Simulation summary

| Crystal | System | Method | Remark | Cl 2p3/2 binding energy (referenced to the Fermi level, calibrated to one measured line) [eV] |
|---|---|---|---|---|
| Mo(110), with half a layer of O in threefold hollows (2×1) | Cl atom (in Cl4Mo; bonded to Mo, and to 3 Mo of the surface) of reacted MoCl5 (split into Cl4Mo (on Mo and O) and Cl (on Mo)), coverage 0.89 per nm² | RPBE ΔSCF on r2SCAN+rVV10 geometries | its lab check passed, but had no case like this; other products may be lower | 199.09 |